As measured, WO3 (phase not stated) has a Debye temperature of 380 K (1 to 55 K, calorimetric, heat capacity). With DFT (LDA), we obtain for WO3 (space group P4/nmm) a speed of sound (shear waves, polycrystal) of 3.878 km s⁻¹ and a Debye temperature (elastic) of 538.1 K.
With PET-OMat-S (machine-learned potential), we obtain for monoclinic HfTi$_7$Si$_8$ (space group Pm, No. 6) (remark: without LO-TO splitting) a maximum zone-center phonon frequency (no LO-TO splitting) of 446 cm-1.